Simulation summary

Task: estimate the PBEsol result for the band of the Hf-O stretch of O bonded to Al and Hf (mixed with the Al-O stretch of O bonded to Al and Hf; one mode per cell) at the reacting site after the step Al-O-H* + HfCl4 → Al-O-HfCl3* + HCl (earlier: AlMe3 monomer binds at O-H and loses Me as CH4, then H2O replaces the grafted group's Me with OH, releasing CH4 (twice)) on Q³ α-cristobalite SiO2(101) surface (4.9 SiOH nm⁻²) (1.6 nm² surface cell) (remark: such values missed their lab check in r2SCAN+rVV10; the product may have lower forms).
Answer: band position (harmonic approximation) 926 cm-1

Task: estimate the r2SCAN+rVV10 result for the band of the antisymmetric Hf-O stretch of O bonded to three Hf and Ru (one mode per cell) at the reacting site after the step O-H* + Ru(EtCp)(dmpd) → O-Ru(EtCp)* + Hdmpd (dmpd = 2,4-dimethylpentadienyl) on hydroxylated (-111)-oriented monoclinic HfO2 surface with 2.3 × 10¹⁴ terminal and 2.3 × 10¹⁴ bridging OH per cm² (1.3 nm² surface cell) (remark: such values missed their lab check in r2SCAN+rVV10; the product may have lower forms; less sure, as it couples to atoms that were held).
Answer: band position (harmonic approximation) 620 cm-1 and harmonic wavenumber with deuterium substituted for hydrogen 612 cm-1

Task: estimate the r2SCAN+rVV10 result for the band of the O-H stretch of OH bonded to Si (one mode per cell) at the reacting site after the step H2O(g) → OH* + H* (at the two atoms of one dimer (bare Si and bare Ge)) on otherwise H-terminated Si(001)-2×1 (2.4 nm² surface cell) (remark: the product may have lower forms).
Answer: band position (harmonic approximation) 3813 cm-1, fundamental frequency in the Morse oscillator model 3624 cm-1 and harmonic wavenumber with deuterium substituted for hydrogen 2776 cm-1

Task: estimate the rev-vdW-DF2 result for the band of the Al-Cl stretch of Cl bonded to Al and Mo (mixed with the motion of the slab's own bonds; the lower in wavenumber of 2 such; 2 modes per cell) at the reacting site after the step MoCl4* → MoCl3* + Cl* (earlier: MoCl5 dissociates at its bond to Cl) on clean Al(111) (1.1 nm² surface cell) (remark: such values missed their lab check in r2SCAN+rVV10; the product may have lower forms).
Answer: intensity-weighted centroid of the harmonic frequencies 361 cm-1